Simulation summary

amorphous Al2O3 bearing 7.2 OH groups per square nanometer, surface Al atom (bonded to 4 O, and to O of the adsorbate; 1.7 Å below the adsorbate-free surface's top heavy atom) beside reacted HCOOH (split into CHO2 (on Al) and H (on O)), surface coverage 0.90 nm⁻²; HSE06 ΔSCF on r²SCAN+rVV10 geometries (remark: one small patch, and a learned potential made the glass; the surface is metastable, as it has a lower form; its calibration, in a metal, may not carry over; other products may be lower); Al 2p3/2 XPS binding energy referred to the vacuum level of the surface before adsorption and calibrated to a single measured peak 79.75 eV